Simulation summary

formula, symmetry, system, method, remark, theoretical Eg [eV]
D019 Co3Mo, P63/mmc, (0001)-plane biaxial strain: +1%, PBEsol+SOC, -, 0.00
Al2PdRhFe2Hf2, P-4m2, -, PBEsol+DMFT, -, 0.00
ordered Pb2CdSe1.5Te1.5, Cm, -, r²SCAN, -, 0.64
Sc3CoAl, P63/mmc, on the lattice of Sc3CoIn, GGA-PBEsol, -, 0.00
C20H10N2, P-1, P = 3 GPa, rVV10, -, 0.67
GaBPAs, R3m, (0001)-plane biaxial strain: +2.4%, evGW0@r2SCAN, -, 1.69
intermetallic Hf3Sn, Pm-3m, -, HSE12, -, 0.00
L12 GaFe3, -, -, HSE06, -, 0.00
C2H4N4, P21/c, -, r2SCAN+rVV10, -, 5.17
CH7N7O4, Pc, -, rVV10, -, 2.06
barium carbide (BaC2), C2/m, lattice parameters set to CaC2 values, HSE06, -, 2.36
CS2, Cmce, P = 0.5 GPa, HSE06+D3, -, 4.01
SrMoO3, Imma, +4.5% shear strain between [100] and [001], GGA-PBEsol, -, 0.00
lead manganese chloride (PbMn2Cl6), P-31m, -, RS-DDH, "doubtful: the step to a band edge, which was taken from another method's bands, may not hold here", 4.81
GaAl4N2P3, I-4m2, +0.5% uniaxial strain along [001], TM, -, 0.00
hafnium boride (Hf3B4), Immm, -, LDA, -, 0.00
Y2Pt10Zn3Ga, Amm2, -, r²SCAN, -, 0.00
ordered PdSi2.5Ge0.5P2, P1, -, r²SCAN, doubtful: the gap is so narrow that the bands may be crossed or inverted, 0.12
CoSr2O3Cl, P4/nmm, FM state, rMS-RPBEl, -, 0.00
rubidium sodium copper phosphide (RbNa2Cu3P2), R-3m, -, PBEsol+D3(BJ), -, 0.27
Mg2ZrTiO6, R3, +1% biaxial strain in the (11-20) plane, LDA, -, 3.55
ZnCu2SiS2Se2, Fmm2, -, revM06, -, 3.64
K4LiCuAsBi, Cm, -, LC-ωPBE, -, 5.26
intermetallic V5Mn4Cu, P4/mmm, P = 3 GPa, GGA-PBEsol, -, 0.00
HfTiW2Si2, Amm2, -, HISS, -, 0.00
AlBrI2, P-1, at 4 GPa, rev-vdW-DF2, -, 2.18
Ti3SiC4, P-6m2, lattice parameters set to Ge3SiC4 values, r2SCAN+rVV10, -, 0.00
intermetallic Ta3W3Mo2, Immm, +1.2% [001] uniaxial strain, HISS, -, 0.00
Zr3CrAl2C2, P3m1, -, AM05, -, 0.00
intermetallic TiNb3Pd12, P-3m1, lattice parameters set to Zr3TiPd12 values, HSE06, -, 0.00
cadmium zirconium fluoride (CdZrF6), Cmme, lattice parameters set to PbZrF6 values, HSE06, -, 6.24
silver zinc aluminum telluride (AgZn2AlTe4), I-42m, -, HSE06, -, 1.98